r2SCAN predicts that Cu2ZnSiSe2S2 [P1] has a bulk elastic modulus of 79 GPa.
r2SCAN+rVV10 predicts that tetragonal Cl4K2Te [I4/mmm] has a formation energy of -1.58 eV/atom.
r2SCAN+rVV10 predicts that rhombohedral LaSiTe3 [R-3] has a crystal density of 5.06 g cm⁻³, an E_hull (compound itself excluded from the hull) of 98 meV/atom and a crystal binding energy relative to isolated atoms of 4.21 eV/atom.
r2SCAN predicts that MnAl2Si [P42/mnm] has a theoretical electronic band gap of 0.53 eV.
the study of doping limits (r2SCAN+rVV10, against HSE06's band edges) gives monoclinic Ag2GeMgSe4 [Pc] a p-type doping limit above the VBM of 0.35 eV and an E_C − E_F at the n-type doping limit of 0.517 eV.
r2SCAN gives the (013) face of orthorhombic Ag3Ca3In8 [Immm] a surface formation energy of 0.76 J/m².
r2SCAN gives the (001) face of orthorhombic Ca2Ni7P4 [Pmn21] (spin polarization neglected) a surface formation energy of 1.33 J/m².
r2SCAN+rVV10 predicts that tetragonal Cd4MnSe4Te [I-4] has a bulk elastic modulus of 52 GPa.